Simulation summary

a Si dangling bond (backed by two O and one Si) with added SH near the interface of SiO2 on Si0.75Ge0.25(110) strained to Si (1.4 Å from interface 1 on the amorphous SiO2 side) was studied in r²SCAN (remark: one site in one model; the site was built around H, so may be tight; a lower structure may be missing; its depth differs with its charge; not checked against measurements), where its binding energy (positive if bound) relative to a free SH radical (charge 0 before and after) equals 3.12 eV, its binding energy (positive if bound) relative to a free SH radical (Fermi level at the VBM of Si0.75Ge0.25) equals 3.07 eV, its binding energy (positive if bound) relative to a free SH radical (Fermi level at mid-gap of Si0.75Ge0.25) equals 3.12 eV and its binding energy (positive if bound) relative to a free SH radical (Fermi level at the CBM of Si0.75Ge0.25) equals 3.12 eV.